[PBE+D3(BJ)] Bi2Nb2Se7Te [Pm, no. 6]: theoretical bandgap = 0.00 eV
[GGA-PBE] Sn3Ge3SeS2Te3 [Cm], (010) surface, 12.4 Å film: ionization energy = 4.65 eV